| Compound | Space group | Case | Method | Result |
|---|---|---|---|---|
| AlSb | F-43m | +2.4% biaxial strain in the (111) plane, other dimensions held | GGA-PBEsol | mean distance to the nearest neighbour 2.695 Å; shortest distance from Al to its first shell of neighbours 2.695 Å; longest distance from Al to its first shell of neighbours 2.720 Å |
| Sr2HfZrO6 | P4/mcc | +1.5% biaxial strain in the (001) plane, other dimensions held | GGA-PBE | mean distance to the nearest neighbour 2.218 Å; shortest distance from Zr to its first shell of neighbours 2.093 Å; longest distance from Zr to its first shell of neighbours 2.132 Å |
| rhombohedral Lu4O9Y2 | R3, rhombohedral | keeping the La4Y2O9 lattice | GGA-PBEsol | mean distance to the nearest neighbour 2.222 Å; mean distance from the Lu site to its first shell of neighbours 2.414 Å |
| tetragonal LaRbS6Sn2 | P4/mmm, tetragonal | keeping the RbLaTi2S6 lattice | GGA-PBEsol | mean distance to the nearest neighbour 2.535 Å; mean distance from the Sn site to its 6 nearest neighbours 2.407 Å |
| Zr3S2Se4 | C2/m | on the lattice of Sn3S2Se4 | PBE+D3(BJ) | mean distance to the nearest neighbour 2.628 Å; mean distance from the Zr site to its 6 nearest neighbours 2.659 Å |
| tetragonal AlCo2Ti | P4/mmm, tetragonal | +3% biaxial strain parallel to (110), zero out-of-plane strain | GGA-PBE | mean distance to the nearest neighbour 2.575 Å; shortest distance from Co to its first shell of neighbours 2.575 Å; longest distance from Co to its first shell of neighbours 2.575 Å |
| orthorhombic Al2LuO6Y | Imm2, orthorhombic | keeping the LaYAl2O6 lattice | r2SCAN meta-GGA | mean distance to the nearest neighbour 1.986 Å; mean distance from the Lu site to its 12 nearest neighbours 2.671 Å |
| monoclinic CdSe2Te2Zn3 | Pm, monoclinic | +2.4% biaxial strain parallel to (001), zero out-of-plane strain | r2SCAN meta-GGA | mean distance to the nearest neighbour 2.564 Å; shortest distance from Te to its first shell of neighbours 2.662 Å; longest distance from Te to its first shell of neighbours 2.836 Å |